Computed values

With r²SCAN, we obtain for monoclinic LaTiO3Br in C2/m a distance to the next valence band of 0.00 eV. With r²SCAN, we obtain for Sr3Au8Al3 in C2/m a resistivity times mean free path along worst axis of 28.4 ×10⁻¹⁶ Ω m². Calculations on monoclinic Zr5NbC6 in C2/m with r²SCAN yield a mean interband ε2 from 800 to 2500 nm of 10. With r²SCAN, we obtain for rock-salt ZrAs a bulk modulus of 126 GPa. With r²SCAN, we obtain for monoclinic Pt4Ge2Bi3 in C2/m a reflectance (450 nm) of 58 %, a reflectance (550 nm) of 60 %, a reflectance (633 nm) of 61 % and a reflectance (650 nm) of 61 %. Calculations on monoclinic Sc4As2TeSe in P2/m with r²SCAN yield an elastic constant (C11) of 153 GPa, an elastic constant (C12) of 42.6 GPa, an elastic constant (C13) of 53.6 GPa, an elastic constant (C22) of 153 GPa, an elastic constant (C23) of 52.4 GPa and an elastic constant (C33) of 137 GPa. Calculations on orthorhombic Y3Co3Si7 in Amm2 with r²SCAN yield an energy of formation of -0.7 eV per atom. Calculations on NbPt8 in I4/mmm with r²SCAN yield a shear modulus of 88.3 GPa, a Young's modulus of 239 GPa, a Poisson ratio of 0.35, a density of 19.8 g/cm³, a hydrostatic bulk modulus of 270 GPa and a universal anisotropy index of 0.32. With r2SCAN+U, we obtain for monoclinic MgNi2O4 in Cm a bulk over shear modulus of 2.71, a longitudinal sound speed of 7.38 km/s, a transverse sound speed of 3.67 km/s, a mean sound speed of 4.12 km/s, a Debye temperature of 570 K and a minimum lattice thermal conductivity of 1.8 W/(m K). Calculations on tetragonal Cs2AgCaCl6 in P4/mmm with r2SCAN+rVV10 yield a nearest neighbours (Ag–Cl) of 2.51 Å, a nearest neighbours (Ca–Cl) of 2.63 Å and a nearest neighbours (Cs–Cl) of 3.64 Å. With r²SCAN, we obtain for TaNiP8 in P-31c an absorption of a small sphere in water (400 to 700 nm) of 13 μm²/μm³ and an absorption of a small sphere in water (700 to 1350 nm) of 4.8 μm²/μm³. With r²SCAN, we obtain for trigonal Fr3AmSb2O6 in P-3m1 a mean electron mass of 3.20 electron masses. Calculations on La4Cu6MnS10 in P-1 with r²SCAN yield an electron mass (at 23° from the normal to the bc plane) of 3.5 m_e, an electron mass (at 8° from b) of 6.9 m_e and an electron mass (at 10° from [101]) of 11 m_e. With r2SCAN+rVV10, we obtain for orthorhombic Ag2InSbS4 in Pmn2_1 a mean electron mass of 0.43 electron masses. With r2SCAN+rVV10, we obtain for monoclinic Y2At3 in C2/m a calculated least direct gap of 0.76 eV, a calculated band gap with spin-orbit coupling of 0.57 eV and a calculated least direct gap with spin-orbit coupling of 0.74 eV. Calculations on monoclinic Y6Se5 in C2/m with r2SCAN+rVV10 yield an elastic constant (C46) of 15.6 GPa. With r2SCAN+rVV10, we obtain for triclinic C12H16F4O4 in P-1 an elastic constant (C11) of 26.5 GPa, an elastic constant (C12) of 4.8 GPa, an elastic constant (C13) of 7.3 GPa, an elastic constant (C22) of 29.8 GPa, an elastic constant (C23) of 10.9 GPa and an elastic constant (C33) of 28.1 GPa. With r2SCAN+rVV10, we obtain for triclinic SrAg2PbCl8 in P-1 a sizes of spin moments (with spin-orbit coupling, Ag) of 0.34 μB. With r2SCAN+rVV10, we obtain for triclinic C22H24Eu2O16 in P-1 a hole mass within layers of 12 m_e, a hole density of states mass of 7.8 m_e, an effective density of valence states at 300 K of 5.4e+20 per cm³, a distance to the next valence band of its spin of 0.00 eV and a distance to the valence top of the other spin of 0.04 eV. Calculations on tetragonal HfZr2Pt9 in P4/mmm with r²SCAN yield a shear modulus of 114 GPa, a Young's modulus of 296 GPa, a Poisson ratio of 0.30, a density of 18.1 g/cm³, a hydrostatic bulk modulus of 245 GPa and a universal anisotropy index of 0.15. With r2SCAN+rVV10, we obtain for tetragonal BaIn2Bi in P4/mmm an interband ε2 (0.5 eV) of 83, an interband ε2 (0.75 eV) of 72, an interband ε2 (1 eV) of 49, an interband ε2 (1.25 eV) of 27, an interband ε2 (1.5 eV) of 23 and an interband ε2 (2 eV) of 16. Calculations on triclinic K2CaSi4O10 in P-1 with r²SCAN yield an electron density of states mass of 0.53 m_e, an effective density of conduction states at 300 K of 9.6e+18 per cm³, a distance to the next conduction band of 1.48 eV, a hole mass of 17 m_e, a hole density of states mass of 13 m_e and an effective density of valence states at 300 K of 1.2e+21 per cm³. With r²SCAN, we obtain for trigonal Rb3AcNp2O9 in P-3m1 a calculated least direct gap of 2.03 eV and a calculated band gap with spin-orbit coupling of 1.73 eV. With r2SCAN+U, we obtain for trigonal CaSnVF6 in P-31c an electrons per atom (filled shells, Sn 5s) of 1.9, a band centre from the valence band top (filled shells, Sn 5s) of -5.40 eV, an electrons per atom (filled shells, Sn 5p) of 0.7, a band centre from the valence band top (filled shells, Sn 5p) of -6.93 eV, an electrons per atom (filled shells, V 3d) of 3.4 and a band centre from the valence band top (filled shells, V 3d) of -0.76 eV. Calculations on orthorhombic YAg6Zn6 in Immm with r²SCAN yield an interband ε2 (0.5 eV) of 134, an interband ε2 (0.75 eV) of 79, an interband ε2 (1 eV) of 60, an interband ε2 (1.25 eV) of 33, an interband ε2 (1.5 eV) of 20 and an interband ε2 (2 eV) of 13. With r²SCAN, we obtain for tetragonal La2Pd2Pb in P4/mbm a states at the Fermi level per eV per atom of its element (La 5d) of 0.66, a states at the Fermi level per eV per atom of its element (La 4f) of 0.082, a states at the Fermi level per eV per atom of its element (Pd 4d) of 0.12, a states at the Fermi level per eV per atom of its element (Pb 6s) of 0.025 and a states at the Fermi level per eV per atom of its element (Pb 6p) of 0.44. Calculations on PdNb2O6 in C2/c with r2SCAN shifted to the HSE06 gap yield an onset of direct absorption at 1 per μm of 2.83 eV, a calculated onset above band gap of 0.21 eV, an onset of direct absorption at 10 per μm of 2.97 eV, a direct absorption at 589 nm of 0.00 per μm and an efficiency of an ideal solar cell 0.5 μm thick by direct absorption of 6.3 %. With r2SCAN+U+rVV10, we obtain for monoclinic MnGeBr4 in C2/m a quadrupole coupling size (Ge) of 3.98 MHz and a highest NQR line (Ge) of 0.659 MHz. Calculations on cubic Sr2MgSn in Fm-3m with r²SCAN yield a colour CIELAB (L*) of 79, a colour CIELAB (a*) of 0.00, a colour CIELAB (b*) of -10 and a colour CIELAB (C*) of 10. With r²SCAN, we obtain for Mn3C2 in Pnma a plasma frequency of 1.85 eV, a rms Fermi velocity of 1.60 ×10⁵ m/s, a resistivity times mean free path of 24.9 ×10⁻¹⁶ Ω m², a lowest plasma frequency of 1.07 eV, a highest plasma frequency of 2.43 eV and a resistivity times mean free path along best axis of 15.7 ×10⁻¹⁶ Ω m². With r²SCAN, we obtain for Ba2AgRhO6 in I4/m an electrons per atom (filled shells, Ag 4d) of 9.3, a band centre from the Fermi level (filled shells, Ag 4d) of -3.63 eV, an electrons per atom (filled shells, Ba 5p) of 5.9, a band centre from the Fermi level (filled shells, Ba 5p) of -10.92 eV, an electrons per atom (filled shells, Rh 4d) of 6.5 and a band centre from the Fermi level (filled shells, Rh 4d) of -4.80 eV. With r²SCAN, we obtain for HfNbCoSi2 in C2/m a states at the Fermi level per eV per atom of its element (Hf 5d) of 0.52, a states at the Fermi level per eV per atom of its element (Nb 4d) of 0.88, a states at the Fermi level per eV per atom of its element (Co 3d) of 0.65 and a states at the Fermi level per eV per atom of its element (Si 3p) of 0.089.